## RaAcAgTe$_3$ (Cmcm, #63)
r²SCAN+rVV10 results
mean Bader charge on silver atoms: 0.01 e
mean Bader charge on radium atoms: 1.47 e
mean Bader charge on actinium atoms: 1.90 e
mean Bader charge on tellurium atoms: -1.13 e